DFT (PBEsol) run on hexagonal PdSm2As2 (P63/mmc, #194) finished: E_g (PBEsol, f bands excluded, Hubbard-I valence) = 0.0 eV